| Crystal | System | Method | Remark | Energy relative to the preferred form with site symmetry -3m [eV] | Mean nearest-neighbor distance of Ta [Å] | Shortest nearest-neighbor distance of Ta [Å] | Longest nearest-neighbor distance of Ta [Å] | Displacement of Ta from the lattice site [Å] | Magnetic moment per dopant [μB] |
|---|---|---|---|---|---|---|---|---|---|
| HfS₂ (P-3m1) with 4.17% of the Hf sites occupied by Ta (6.2×10²⁰ cm⁻³) | bulk layered crystal, periodic array of neutral dopants, at the undoped r2SCAN+rVV10 lattice, a competing form, site symmetry 2/m | r2SCAN+rVV10 | not checked against measurements | -0.01 | 2.492 | 2.467 | 2.504 | 0.00 | 0.99 |